First-principles data

At the SCAN level, double perovskite Ba2ScSbO6 (+1.5% biaxial strain parallel to (001)) shows an energy relative to the unstrained cell of 5.543 meV/atom and a mean in-plane stress, positive in tension of 4.412 GPa.

According to DFT (r2SCAN), GeSi5 (space group Imm2) has a lattice constant a of 3.872 Å, a lattice constant b of 11.61 Å, a lattice constant c of 5.472 Å, a density of 2.877 g/cm³, a mean distance to the nearest neighbour of 2.360 Å and a shortest distance from Ge to its first shell of neighbours of 2.391 Å.